DFT results

With r2SCAN+rVV10, we obtain for a surface Ti atom (bonded to 2 F and 4 O, and to O of the adsorbate; 1.5 Å below the adsorbate-free surface's top heavy atom) beside intact adsorbed HCOOH on anatase TiO2(101) fluorinated to 5.2 terminal and 5.2 bridging F per nm² (coverage 0.86 per nm²) a length of the shortest titanium–fluorine bond of 1.76 Å, a Ti-F bond length (max) of 1.99 Å, a length of the shortest titanium–oxygen bond of 1.91 Å, a Ti-O bond length (max) of 2.14 Å and a length of the Ti-O bond to the adsorbed species of 2.19 Å.